Simulation summary

Q: What does DFT (LDA) give for P4SeS (space group P-1, #2)?
A: The alloy formation enthalpy from the P21/m parent compounds P2Se and P2S is -1.700 meV/atom and the highest Gamma-point phonon wavenumber of the calculated cell is 471.5 cm⁻¹.